Simulation summary

At the TASK level, V_Si near the interface of SiO2 on strain-relaxed Si0.75Ge0.25(001) (in the Si0.75Ge0.25, 7.9 Å away from interface 1, site bonded to 1 germanium and 3 silicon atoms) (remark: one site in one model; shallow levels aren't counted; the defect moves or rebonds away from this site) shows an energetically favoured charge state with EF at the top of the Si0.75Ge0.25 valence band of 0.00 e and a q(EF = E_CBM), Si0.75Ge0.25 of -2 e.